La5 Si2 Te1 (Fmmm), neutral point defect v_Te, 32-atom cell, chemical potentials of the pure elements; HSE (remark: doubtful: it includes the strain energy of another functional's geometry); defect formation energy: 4.05 eV
Ti8CN3 (P-4m2), neutral Ti vacancy (site 3 of 4), 24-atom cell, from the pure elements; r²SCAN; defect formation energy: 4.63 eV